Computed values

When a Bi-for-Ti substitution (Bi_Ti) in TiMoS3Se (P3m1, #156) (1-in-4 replacement) is calculated with r2SCAN+D3(BJ), the N(E) within ~0.4 eV of E_F is 0.257 states/eV per atom. When the neutral Li vacancy (V_Li) (next to 8 Li) in β-Li3Sb (supercell of 32 atoms) is calculated with PW91 (remark: doubtful), the total magnetic moment per cell is 0.000 Bohr magnetons and the largest local magnetic moment (spin contribution) is 0.000 Bohr magnetons. When a (010)-oriented Ga2AlAs3 surface (Imm2, #44) (thickness t = 12.1 Å) is calculated with PET-OMAD-S+D3(BJ) (machine-learned potential), the E_surf is 0.92 J/m^2. When TiMn2B6 (R-3m) is calculated with revPBE (remark: doubtful: it includes the strain energy of another functional's geometry), the mixing enthalpy with respect to P6/mmm MnB2 and P6/mmm TiB2 is 43.63 meV atom⁻¹. When a neutral Mo vacancy in Ba2CaMoO6 (I4/m) (40-atom cell, from the pure elements) is calculated with PBE, the ΔE_f is 17.06 eV. When a (010)-oriented InGa2As3 surface (Imm2, #44) (thickness t = 18.3 Å) is calculated with MS2 (remark: doubtful: it includes the strain energy of another functional's geometry), the E_surf is 0.67 J/m^2. When Ga2Al2P3As (Pm, #6) is calculated with r²SCAN, the calculated bandgap is 1.60 eV. When SrHg (R-3m, #166) is calculated with PBE, the N(E) within ~0.4 eV of E_F is 0.653 states/eV per atom.